Computed values

formula & case & method & remark & result \\
\hline
amorphous indium gallium zinc oxide with an atomic ratio of In:Ga:Zn = 1:2:1 & Ga atom (bonded to 4 O; 3.96 Å from the defect) at an O vacancy (charge +2; the missing O was bonded to 2 Ga and 1 Zn; nearest metals Ga at 1.9 Å, Zn at 2.3 Å, Ga at 2.6 Å, Zn at 3.2 Å and Zn at 3.2 Å) & HSE06 on r2SCAN geometries & such values missed their lab check; a learned potential made the glass & quadrupole interaction constant C_Q of the ⁷¹Ga nucleus -20.3 MHz \\
amorphous In-Ga-Zn oxide (In:Ga:Zn = 2:1:2) & Ga atom (bonded to 4 O; 3.42 Å from the defect) at interstitial H (charge +1; as a hydroxyl; nearest metals In at 2.5 Å, In at 2.5 Å, In at 2.7 Å, Zn at 3.0 Å and In at 3.3 Å) & r2SCAN meta-GGA & such values missed their lab check; a learned potential made the glass & quadrupole interaction constant C_Q of the ⁷¹Ga nucleus 7.8 MHz; EFG asymmetry parameter η 0.53 \\
non-crystalline In-Ga oxide of metal composition In:Ga = 1:1 & Ga atom (bonded to 5 O at 1.81 to 2.09 Å), non-defective cell, melt-quench realization 8 & LAK on r2SCAN geometries & such values missed their lab check; a learned potential made the glass & quadrupole interaction constant C_Q of the ⁷¹Ga nucleus -15.5 MHz \\
amorphous In-Ga-Zn oxide (In:Ga:Zn = 3:2:1) & Ga atom (bonded to 4 O at 1.82 to 1.86 Å), defect-free, quenched sample 7 & LAK on r2SCAN geometries & such values missed their lab check; a learned potential made the glass; the sign means little, as η is near 1 & quadrupole interaction constant C_Q of the ⁷¹Ga nucleus 7.9 MHz \\
Ga$_{2}$O$_{3}$ in the amorphous state & Ga atom (bonded to 5 O at 1.90 to 1.93 Å), non-defective cell, melt-quench realization 7 & LAK on r2SCAN geometries & such values missed their lab check; a learned potential made the glass & quadrupole interaction constant C_Q of the ⁷¹Ga nucleus -15.6 MHz \\
amorphous indium gallium zinc oxide with an atomic ratio of In:Ga:Zn = 2:1:1 & Ga atom (bonded to 5 O; 3.85 Å from the defect) at interstitial H (charge -1; as H on metal; nearest metals In at 1.8 Å, In at 1.9 Å, Zn at 2.7 Å, Zn at 3.0 Å and In at 3.2 Å) & HSE06 on r2SCAN geometries & such values missed their lab check; a learned potential made the glass; usually not the lowest form at this charge & quadrupole interaction constant C_Q of the ⁷¹Ga nucleus 14.8 MHz \\
non-crystalline Ga-Zn oxide of metal composition Ga:Zn = 5:1 & Ga atom (bonded to 5 O; 3.95 Å from the defect) at an O vacancy with one H 2.2 Å away (charge -1; as H on metal; the missing O was bonded to 2 Ga and 1 Zn; the metals nearest to the vacant site are Ga at 1.6 Å, Ga at 1.7 Å, Zn at 2.4 Å, Ga at 3.0 Å and Ga at 3.1 Å) & r2SCAN meta-GGA & such values missed their lab check; a learned potential made the glass; metals trap two of the electrons & quadrupole interaction constant C_Q of the ⁷¹Ga nucleus -20.7 MHz; EFG asymmetry parameter η 0.64 \\
non-crystalline Ga-Zn oxide of metal composition Ga:Zn = 2:1 & Ga atom (neighbours O at 1.78, 1.80 and 1.80 Å; nearest metal Zn at 2.99 Å; 2.55 Å from the defect) at an O vacancy (charge +2; the missing O was bonded to 3 Ga and 1 Zn; nearest metals Ga at 2.4 Å, Ga at 2.4 Å, Ga at 2.5 Å, Zn at 2.7 Å and Zn at 3.0 Å) & LAK on r2SCAN geometries & such values missed their lab check; a learned potential made the glass; includes a lasting rearrangement of the glass & quadrupole interaction constant C_Q of the ⁷¹Ga nucleus 56.9 MHz; EFG asymmetry parameter η 0.39 \\
non-crystalline In-Ga oxide of metal composition In:Ga = 1:5 & Ga atom (bonded to 4 O; 2.33 Å from the defect) at interstitial H (charge +1; as a hydroxyl; nearest metals Ga at 2.3 Å, Ga at 2.5 Å, Ga at 2.6 Å, Ga at 3.0 Å and Ga at 3.2 Å) & LAK on r2SCAN geometries & such values missed their lab check; a learned potential made the glass & quadrupole interaction constant C_Q of the ⁷¹Ga nucleus -16.2 MHz \\
amorphous indium gallium zinc oxide with an atomic ratio of In:Ga:Zn = 2:3:1 & Ga atom (bonded to 4 O; to 5 O without the defect; 3.70 Å from the defect) at interstitial H (charge -1; as a hydroxyl; nearest metals Ga at 2.3 Å, Zn at 2.5 Å, Zn at 2.8 Å, Ga at 2.9 Å and In at 2.9 Å) & LAK on r2SCAN geometries & such values missed their lab check; a learned potential made the glass; it may ionize in a larger cell; metals trap two of the electrons, and in HSE06 such forms are almost never as stable as charge +1 & quadrupole interaction constant C_Q of the ⁷¹Ga nucleus -24.7 MHz \\
non-crystalline In-Ga oxide of metal composition In:Ga = 1:2 & Ga atom (bonded to 4 O; 2.56 Å from the defect) at an O vacancy (charge +2; the missing O was bonded to 3 Ga; nearest metals Ga at 2.2 Å, Ga at 2.6 Å, Ga at 2.6 Å, Ga at 3.1 Å and Ga at 3.2 Å) & LAK on r2SCAN geometries & such values missed their lab check; a learned potential made the glass; includes a lasting rearrangement of the glass & quadrupole interaction constant C_Q of the ⁷¹Ga nucleus 23.6 MHz \\
amorphous indium gallium zinc oxide with an atomic ratio of In:Ga:Zn = 1:3:6 & Ga atom (bonded to 4 O; 3.49 Å from the defect) at an O vacancy (charge 0; the missing O was bonded to 1 Ga and 3 Zn; nearest metals Zn at 1.5 Å, Ga at 1.6 Å, Zn at 2.0 Å, Zn at 2.7 Å and Zn at 3.5 Å) & LAK on r2SCAN geometries & such values missed their lab check; a learned potential made the glass & quadrupole interaction constant C_Q of the ⁷¹Ga nucleus 13.6 MHz \\